{"compound": "GaNdO3/4H-SiC", "method": "r2SCAN with hybrid band edges", "remark": "a learned potential made the glass; 4f levels left out", "valence band offset (hole barrier) [eV]": 1.971}
{"compound": "crystalline W3TaN4 on amorphous ZrO2 with 7 O/nm² between them", "method": "r2SCAN with HSE06 band edges", "remark": "a learned potential made the glass; doubtful", "Schottky barrier Φ_p [eV]": 2.974}
{"compound": "HfO2–largely disordered Y3Ru interface, with 7 O/nm² at the interface", "method": "r2SCAN with HSE06 band edges", "remark": "a learned potential made the glass; doubtful", "Schottky barrier Φ_p [eV]": 4.695}
{"compound": "Ga0.8Al0.2O0.91N0.39/4H-SiC", "method": "r2SCAN with hybrid band edges", "remark": "a learned potential made the glass", "valence band offset (hole barrier) [eV]": 1.491}
{"compound": "HfSiO4–crystalline NbTaC2 interface, with 7 O/nm² at the interface", "method": "r2SCAN with HSE06 band edges", "remark": "a learned potential made the glass; doubtful", "Schottky barrier Φ_p [eV]": 4.312}
{"compound": "ZrO2–crystalline W3Ni interface, with 7 O/nm² at the interface", "method": "r2SCAN with HSE06 band edges", "remark": "a learned potential made the glass; doubtful", "Schottky barrier Φ_p [eV]": 3.489}
{"compound": "crystalline Tc3Ru on amorphous ZrO2 with 7 O/nm² between them", "method": "r2SCAN with HSE06 band edges", "remark": "a learned potential made the glass; doubtful", "Schottky barrier Φ_p [eV]": 3.029}
{"compound": "HfO2–largely disordered AuBa interface", "method": "r2SCAN with HSE06 band edges", "remark": "a learned potential made the glass; doubtful", "Schottky barrier Φ_p [eV]": 4.608}
{"compound": "HfO2–Ni3Ru interface", "method": "r2SCAN with HSE06 band edges", "remark": "a learned potential made the glass; doubtful", "Schottky barrier Φ_p [eV]": 3.569}
{"compound": "Al0.8P0.2O1.7/GaN", "method": "r2SCAN with hybrid band edges", "remark": "a learned potential made the glass", "valence band offset (hole barrier) [eV]": 1.547}
{"compound": "HfO2–Pd3Ni interface", "method": "r2SCAN with HSE06 band edges", "remark": "a learned potential made the glass; doubtful", "Schottky barrier Φ_p [eV]": 3.088}
{"compound": "SiO2–Cr3Re interface", "method": "r2SCAN with HSE06 band edges", "remark": "a learned potential made the glass; doubtful", "Schottky barrier Φ_p [eV]": 5.195}
{"compound": "ZrO2–AlGa interface", "method": "r2SCAN with HSE06 band edges", "remark": "a learned potential made the glass; doubtful", "Schottky barrier Φ_p [eV]": 4.157}
{"compound": "largely disordered Al3Pt on amorphous Al2O3 with 2 O/nm² between them", "method": "r2SCAN with HSE06 band edges", "remark": "a learned potential made the glass; doubtful", "Schottky barrier Φ_p [eV]": 4.616}
{"compound": "SiO2–Zn3Sn interface", "method": "r2SCAN with HSE06 band edges", "remark": "a learned potential made the glass; doubtful", "Schottky barrier Φ_p [eV]": 4.948}
{"compound": "In0.6Ga0.4O1.5/GaN", "method": "r2SCAN with hybrid band edges", "remark": "a learned potential made the glass", "valence band offset (hole barrier) [eV]": 1.158}
{"compound": "Al2O3–crystalline CdTi interface", "method": "r2SCAN with HSE06 band edges", "remark": "a learned potential made the glass; doubtful", "Schottky barrier Φ_p [eV]": 4.746}
{"compound": "HfO2–crystalline TiC interface", "method": "r2SCAN with HSE06 band edges", "remark": "a learned potential made the glass; doubtful", "Schottky barrier Φ_p [eV]": 3.299}
{"compound": "Ti0.6Ba0.4O1.6/4H-SiC", "method": "r2SCAN with hybrid band edges", "remark": "a learned potential made the glass", "valence band offset (hole barrier) [eV]": 2.238}
{"compound": "Sc0.9Al0.1O1.5/4H-SiC", "method": "r2SCAN with hybrid band edges", "remark": "a learned potential made the glass", "valence band offset (hole barrier) [eV]": 2.272}
{"compound": "HfO2–crystalline Hf3TiC4 interface, with 2 O/nm² at the interface", "method": "r2SCAN with HSE06 band edges", "remark": "a learned potential made the glass; doubtful", "Schottky barrier Φ_p [eV]": 4.464}
{"compound": "SiO2–PtTi interface", "method": "r2SCAN with HSE06 band edges", "remark": "a learned potential made the glass; doubtful", "Schottky barrier Φ_p [eV]": 5.221}
{"compound": "HfO2–largely disordered AlIr interface, with 4.5 O/nm² at the interface", "method": "r2SCAN with HSE06 band edges", "remark": "a learned potential made the glass; doubtful", "Schottky barrier Φ_p [eV]": 3.53}
{"compound": "Ga0.6Si0.4O1.7/4H-SiC", "method": "r2SCAN with hybrid band edges", "remark": "a learned potential made the glass", "valence band offset (hole barrier) [eV]": 3.354}